First-principles data

[r2SCAN and r2SCAN+rVV10] monoclinic ZrSe2S (space group No. 11): static εr = 13.0
[r2SCAN] Zn3B7O13F (space group R3c), at 300 K: frequency at 50% cumulative lattice thermal conductivity = 70 cm⁻¹, frequency at 90% cumulative lattice thermal conductivity = 327 cm⁻¹
[r2SCAN] SrBi6O4(PO4)4 (space group P-1): constant-volume specific heat capacity at 298 K = 0.313 J/(g K)
[r2SCAN] tetragonal RhNbO4 (space group No. 109): distance between the nearest niobium and oxygen atoms = 1.91 angstrom, distance between the nearest rhodium and oxygen atoms = 1.98 angstrom
[r2SCAN] TlPt2Se3 (space group P-3m1), at 600 K: median velocity of phonons carrying heat along the worst-conducting direction = 0.68 km/s, median lifetime of heat-carrying phonons along the direction of lowest thermal conductivity = 16 ps
[r2SCAN+rVV10] trigonal Mg2Ga2Se5 (space group No. 164): one-dimensional r.m.s. amplitude of vibration of magnesium atoms at 0 K = 0.061 angstrom, one-dimensional r.m.s. amplitude of vibration of gallium atoms at 0 K = 0.044 angstrom, one-dimensional r.m.s. amplitude of vibration of selenium atoms at 0 K = 0.044 angstrom
[r2SCAN] pyrochlore Nd2Pt2O7: effective longitudinal optical phonon frequency = 40 meV
[r2SCAN+rVV10] orthorhombic SiAsSe (space group No. 52): mean on-site interatomic force constant (IFC) for Si = 227 N/m, mean on-site interatomic force constant (IFC) for As = 160 N/m, mean on-site interatomic force constant (IFC) for Se = 144 N/m
[r2SCAN+U] GdMn2O5 (space group Pbam), at 300 K: lattice contribution to the thermal conductivity parallel to a = 9.1 W m⁻¹ K⁻¹, phonon thermal conductivity along b = 12 W m⁻¹ K⁻¹, lattice thermal conductivity along the c axis = 14 W m⁻¹ K⁻¹
[r2SCAN+U] tetragonal Ba2ZrMoO6 (space group No. 139): vib. free energy (50 K) = 55 meV/atom, vib. free energy (100 K) = 52 meV/atom, vib. free energy (200 K) = 41 meV/atom, vib. free energy (298 K) = 20 meV/atom, vib. free energy (600 K) = -81 meV/atom, vib. free energy (1000 K) = -272 meV/atom
[r2SCAN] α-hafnium oxide phosphate: wavenumber shift per unit pressure of the highest-lying mode = 6.8 cm-1/GPa, mode Grüneisen parameter γ of the highest optical phonon = 0.42, lowest Grüneisen parameter among modes from 50 cm-1 upward = -4.1, bulk modulus = 71 GPa
[r2SCAN] monoclinic K3PuO4(OH)2·2H2O (space group No. 14): one-dimensional r.m.s. amplitude of vibration of potassium atoms at 0 K = 0.063 angstrom, one-dimensional r.m.s. amplitude of vibration of plutonium atoms at 0 K = 0.032 angstrom, one-dimensional r.m.s. amplitude of vibration of oxygen atoms at 0 K = 0.070 angstrom, one-dimensional r.m.s. amplitude of vibration of hydrogen atoms at 0 K = 0.132 angstrom
[r2SCAN + SOC] monoclinic Sr3Sc2Bi4 (space group No. 12) (remark: The undoped crystal's own electrons and holes change the coefficient by 10 μV/K or more up to 10¹⁸ per cm³ at 300 K, up to 10²⁰ at 600 K and up to 10²⁰ at 900 K, and the second set's often at heavier doping and lower temperature too. Those values hang on the gap, and on giving electrons and holes the same relaxation time. r2SCAN usually makes a gap too narrow. HSE06 gives these bands a gap of 0.49 eV): intrinsic conductivity per relaxation time σ/τ at 300 K along the least conductive axis = 0.017 ×10¹⁸ per Ω m s, intrinsic conductivity per relaxation time σ/τ at 600 K along the least conductive axis = 0.30 ×10¹⁸ per Ω m s, intrinsic conductivity per relaxation time σ/τ at 900 K along the least conductive axis = 0.79 ×10¹⁸ per Ω m s
[r2SCAN+rVV10] monoclinic Ge2SiAs3 (space group No. 12), at T = 600 K: cubic force at classical thermal amplitudes (% of harmonic) = 21, % of heat-carrying phonon scattering from 4ph processes = 12, off-diagonal contribution to lattice thermal conductivity in percent = 1
[r2SCAN] Al2CS (space group I-42d): static εr = 9.9
[r2SCAN] orthorhombic BaBiO(BO3) (space group No. 62), at T = 300 K: lattice contribution to the thermal conductivity parallel to a = 1.4 W m⁻¹ K⁻¹, phonon thermal conductivity along b = 4.3 W m⁻¹ K⁻¹, lattice thermal conductivity along the c axis = 1.6 W m⁻¹ K⁻¹